Simulation summary

We ran DFT-HSE06 on a neutral V vacancy (6-fold site) in Ti2V11 (space group R-3m) (52-atom cell, V-rich) (remark: doubtful: it includes the strain energy of another functional's geometry) and found that its formation energy is 1.24 eV.
We ran PET-OMat-S (machine-learned potential) on a neutral Al vacancy (site 2 of 2) in InGaAl2P4 (space group R3m) (32-atom cell, from the pure elements) and found that its formation energy is 4.72 eV.
When neutral antisite Mg on the Zn sublattice (site 2 of 7) in MgZn7S7Te (space group P1) (32-atom supercell, elemental reference states) is calculated with DFT-PBEsol, the formation energy is -1.03 eV.
We ran PET-OMat-S (machine-learned potential) on a neutral Se-site vacancy (site 3 of 3) in a sheet of Zr2Se3Te (24-atom supercell, elemental reference states) and found that its formation energy is 2.29 eV.
When neutral antisite As on the P sublattice (site 4 of 6) in Ga3AlP3As (space group Pmm2) (32-atom supercell, elemental reference states) is calculated with DFT-PBEsol, the formation energy is 0.26 eV.
When a neutral Ti-site vacancy in ZrTiAs2 (space group R3m) (28-atom supercell, elemental reference states) is calculated with DFT-r2SCAN, the formation energy is 2.45 eV.
When neutral antisite Se on the Pb sublattice (next to 5 S and 1 Se) in Pb2SSe (space group P4/nmm) (32-atom supercell, elemental reference states) is calculated with PET-OMat-S (machine-learned potential), the formation energy is 2.56 eV.
We ran SevenNet-l3i5 (machine-learned potential) on a neutral Zr-site vacancy in Zr2Nb2Pd (space group I4/mmm) (25-atom supercell, elemental reference states) and found that its formation energy is 2.58 eV.
When neutral antisite Al on the In sublattice in In2Al2P3As (space group Fmm2) (32-atom supercell, elemental reference states) is calculated with PET-OMat-S (machine-learned potential), the formation energy is -0.69 eV.
When a neutral Cd self-interstitial in CdZn3S3Te (space group Cm) (32-atom supercell, elemental reference states) is calculated with DFT (LDA) (remark: doubtful: it includes the strain energy of another functional's geometry), the formation energy is 2.23 eV.
When a neutral V-on-Ni antisite (site 3 of 3) in V3Ni5 (space group Pbam) (32-atom cell, Ni-rich) is calculated with DFT (LDA) (remark: doubtful: it includes the strain energy of another functional's geometry), the formation energy is 1.14 eV.
When a neutral Mg-on-As antisite in MgRh6SiAs3 (space group P-6m2) (33-atom cell, from the pure elements) is calculated with DFT-HSE06 (remark: doubtful: it includes the strain energy of another functional's geometry), the formation energy is 1.01 eV.
When a neutral Pt vacancy (14-fold site) in Mg2Pt6B (space group P4/mmm) (36-atom cell, from the pure elements) is calculated with DFT-PBEsol, the formation energy is 0.66 eV.
When neutral antisite Mo on the Nb sublattice in NbMoO4 (space group I-4m2) (30-atom supercell, elemental reference states) is calculated with DFT-HSE06 (remark: doubtful: it includes the strain energy of another functional's geometry), the formation energy is 2.73 eV.
When a neutral Cu self-interstitial in NaSrCuF6 (space group P312) (27-atom supercell, elemental reference states) is calculated with DFT-HSE06 (remark: doubtful: it includes the strain energy of another functional's geometry), the formation energy is -2.72 eV.
We ran DFT-HSE06 on neutral antisite Ru on the Ga sublattice in Y6RuGa2 (space group P31m) (27-atom supercell, elemental reference states) (remark: doubtful: it includes the strain energy of another functional's geometry) and found that its formation energy is 1.07 eV.
When a neutral La-site vacancy (site 2 of 3) in La5Ti2O12 (space group C2/m) (38-atom supercell, elemental reference states) is calculated with DFT-HSE06 (remark: doubtful: it includes the strain energy of another functional's geometry), the formation energy is 16.81 eV.
When a neutral Nb vacancy in Zr3Nb2Sn3 (space group P63/mcm) (32-atom cell, from the pure elements) is calculated with MACE-MPA-0 (machine-learned potential), the formation energy is 1.81 eV.
When a neutral In vacancy (6-fold site) in Pd3In2S2 (space group R-3m) (28-atom cell, from the pure elements) is calculated with DFT (LDA) (remark: doubtful: it includes the strain energy of another functional's geometry), the formation energy is 1.83 eV.
When a neutral Se interstitial in CdZnSe2 (space group I-42d) (32-atom cell, from the pure elements) is calculated with DFT-HSE06, the formation energy is 1.89 eV.
When neutral Cu at an interstitial site in Mg2Cd2ZnTe5 (space group Cm) (40-atom supercell, elemental reference states) is calculated with SevenNet-l3i5 (machine-learned potential), the formation energy is 1.16 eV.
When a neutral Y vacancy in Y2Co17 (space group R-3m) (38-atom cell, Co-rich) is calculated with DFT-PBEsol, the formation energy is 4.36 eV.
We ran DFT-PBEsol on a neutral Mo-site vacancy (site 3 of 3) in TiMo3C2N2 (space group P3m1) (32-atom supercell, elemental reference states) and found that its formation energy is 3.83 eV.
When a neutral Cl self-interstitial in La4CoCl5 (space group C2/m) (30-atom supercell, elemental reference states) is calculated with SevenNet-l3i5 (machine-learned potential), the formation energy is -2.64 eV.
We ran DFT-HSE06 on neutral antisite Ti on the Al sublattice in TiCu2Al (space group P2/m) (36-atom supercell, elemental reference states) (remark: doubtful: it includes the strain energy of another functional's geometry) and found that its formation energy is 0.51 eV.
When a neutral Hf vacancy (site 3 of 4) in Hf4Zr2C3N3 (space group Pmm2) (24-atom cell, from the pure elements) is calculated with PET-MAD-S 1.6 (machine-learned potential), the formation energy is 6.14 eV.
We ran DFT-r2SCAN on a neutral Zn vacancy in PtAu2Zn (space group P4/mmm) (32-atom cell, from the pure elements) and found that its formation energy is 1.37 eV.
We ran DFT-r2SCAN on neutral antisite Al on the As sublattice (site 1 of 5) in In2GaAl2As5 (space group Imm2) (30-atom supercell, elemental reference states) and found that its formation energy is 3.34 eV.
When neutral antisite Ti on the W sublattice (next to 12 Ti and 2 W) in TiW (space group Pmmn) (32-atom cell, Ti-rich growth conditions) is calculated with DFT-HSE06 (remark: doubtful: it includes the strain energy of another functional's geometry), the formation energy is 0.47 eV.
We ran DFT-r2SCAN on a neutral C vacancy in MnCO3 (space group P2/c) (40-atom cell, from the pure elements) (remark: not the ground state) and found that its formation energy is 5.40 eV.
When neutral antisite vanadium on the Mo sublattice in TaVMoC2 (space group R3m) (35-atom supercell, elemental reference states) is calculated with DFT-HSE06 (remark: doubtful: it includes the strain energy of another functional's geometry), the formation energy is -0.86 eV.
When neutral antisite Zn on the Ga sublattice in Mg3ZnGa4 (space group P-1) (32-atom supercell, elemental reference states) is calculated with vdW-DF2 (remark: doubtful: it includes the strain energy of another functional's geometry), the formation energy is -0.23 eV.